r2SCAN gives the (10-10) surface of BaPt3Au2 [P6/mmm] (ending in Au over 2 Pt) a work function of 5.39 eV.